Computed values

Compound & Symmetry & Case & Functional & Remark & Result \\
\hline
4H-SiC & - & Ti_Si-P_C, 4H polytype, charge 0, spin 1/2, on the quasi-cubic site of C and the quasi-cubic site of Si, about Cs symmetry, nucleus: Si with 4 C at 1.83 to 1.90 Å, 3.23 Å from the atom with the most spin, mean of 2 alike & DD-PBE0 on HSE06 geometries & not fully relaxed & net spin on the atom (in its Voronoi cell) 0.007 electrons \\
monoclinic HfO2 & P21/c & F on O's site next to Sc on Hf's site, charge -1, spin 1/2, on the O site with 3 Hf at a mean 2.08 Å, about C1 symmetry, nucleus: Sc with 6 O at 2.05 to 2.31 Å and 1 F at 2.19 Å, part of the defect, 4.21 Å from the atom with the most spin & DD-PBE0 on HSE06 geometries & - & net spin on the atom (in its Voronoi cell) 0.001 electrons \\
ordered Hf0.5Zr0.5O2 & Pc & Ti_Hf-Ga_Hf, polar orthorhombic phase, Hf and Zr in alternate (001) planes, charge 0, spin 1/2, about C1 symmetry, nucleus: Zr with 7 O at 2.03 to 2.29 Å, 3.53 Å from the atom with the most spin & r2SCAN on HSE06 geometries & a lower, rearranged state exists & net spin on the atom (in its Voronoi cell) -0.003 electrons \\
hexagonal La2O3 & - & V_La-Hf_La, charge -1, spin 1/2, about C1 symmetry, nucleus: La with 8 O at 2.38 to 2.89 Å, 2.79 Å from the atom with the most spin & HSE06 & this charge is never the stable one; not fully relaxed & net spin on the atom (in its Voronoi cell) -0.009 electrons; net p spin on the atom (in its PAW sphere) -0.001 electrons; net d spin on the atom (in its PAW sphere) -0.004 electrons; net f spin on the atom (in its PAW sphere) -0.002 electrons \\
c-Si & - & Ga_Si-Au_Si, charge 0, spin 1, about C3v symmetry, nucleus: Si with 4 Si at 2.35 to 2.36 Å, 5.94 Å from the atom with the most spin, mean of 6 alike & r2SCAN on HSE06 geometries & the ground state is unsure & net spin on the atom (in its Voronoi cell) 0.033 electrons \\
zircon-type HfSiO4 & - & P_Si-B_Si, charge +1, spin 1/2, about Cs symmetry, nucleus: Si with 4 O at 1.62 to 1.63 Å, 3.22 Å from the atom with the most spin & DD-PBE0 on HSE06 geometries & - & net spin on the atom (in its Voronoi cell) 0.000 electrons \\
monoclinic ZrO2 & - & Ti_Zr-N_O, charge 0, spin 1/2, on the O site with 3 Zr at a mean 2.09 Å, about C1 symmetry, nucleus: Zr with 6 O at 2.03 to 2.28 Å and 1 N at 2.24 Å, 2.24 Å from the atom with the most spin & PBEsol on HSE06 geometries & this charge is never the stable one & net spin on the atom (in its Voronoi cell) -0.006 electrons \\
alpha-Al2O3 & R-3c & Cl on O's site next to Y on Al's site, charge +2, spin 1/2, about C1 symmetry, nucleus: Cl with 3 Al at 2.15 to 2.25 Å and 1 Y at 2.55 Å, part of the defect, 6.12 Å from the atom with the most spin & HSE06 & - & net spin on the atom (in its Voronoi cell) 0.002 electrons; net p spin on the atom (in its PAW sphere) 0.002 electrons \\